First-principles data

- one Ru atom on a free-standing 1H-MoTe2 sheet with an isolated Mo vacancy: RPBE on r²SCAN+rVV10 geometries (remark: the same calculation in r2SCAN+rVV10 missed its lab check) E_b at the lowest-energy site, relative to the free atom (positive = bound) 8.56 eV, energy relative to an adatom on the pristine sheet at its deepest site -6.40 eV
- Mo (space group Im-3m), Ti-N pair (Ti on Mo's site and interstitial N), 108-site supercell, 1.89 Å apart, sharing 4 host neighbours, N beside 5 Mo: RPBE on rescaled r²SCAN geometries (remark: not checked against measurements; the interaction reaches far, so further shells and periodic images may matter) binding energy E_b (positive values indicate an attractive interaction) 0.511 eV
- one Mo atom on a free-standing 1H-WSe2 sheet with an isolated W vacancy: rev-vdW-DF2 on r²SCAN+rVV10 geometries (remark: the same calculation in r2SCAN+rVV10 missed its lab check) E_b at the lowest-energy site, relative to the free atom (positive = bound) 12.41 eV, penetration transition-state energy vs. free atom -4.16 eV, energy relative to an adatom on the pristine sheet at its deepest site -11.58 eV, transition-state energy for passing through the sheet, relative to an adatom on the pristine sheet -3.33 eV
- one Mo atom on free-standing monolayer 1H-MoS2 with one Mo vacancy: HSE06+rVV10 on r²SCAN+rVV10 geometries (remark: the same calculation in r2SCAN+rVV10 missed its lab check) E_b at the lowest-energy site, relative to the free atom (positive = bound) 14.28 eV, energy relative to an adatom on the pristine sheet at its deepest site -13.07 eV